DFT results

* rhombohedral Al₆C₃N₂ (space group R-3m): hybrid DFT (HSE06) theoretical bandgap energy 0.4 eV
* SnSeO (space group P31), +0.5% biaxial strain in the (0001) plane: B1WC theoretical bandgap energy 2.0 eV